We ran GGA-PBEsol on intermetallic SnZn3 [Pm-3m, no. 221] and found that its E_form is 0.13 eV atom⁻¹.
We ran r²SCAN on RbInBiH (rubidium indium bismuth hydride) [P3m1, no. 156] and found that its E_form is -0.34 eV atom⁻¹.
When intermetallic Cr3Mn4 [I4/mmm, no. 139] is calculated with r²SCAN+rVV10 (remark: doubtful: it includes the strain energy of another functional's geometry), the E_form is 0.39 eV atom⁻¹.
We ran SCAN on Ag4SiCO6 [Pm, no. 6] and found that its E_form is -1.19 eV atom⁻¹.
We ran GGA-PBEsol on Hg3Zn2S5 [I-4m2] and found that its E_form is -0.41 eV atom⁻¹.
When intermetallic Rh2CoAl3 [P4/mmm, no. 123] is calculated with PET-OMat-S (machine-learned potential), the E_form is -0.92 eV atom⁻¹.
When intermetallic BaCo2Pb2 [I4/mmm, no. 139] is calculated with PET-OMat-S (machine-learned potential), the E_form is 0.11 eV atom⁻¹.
We ran MACE-MPA-0 (machine-learned potential) on intermetallic Fe3Pb2 [R-3m, no. 166] and found that its E_form is 0.34 eV atom⁻¹.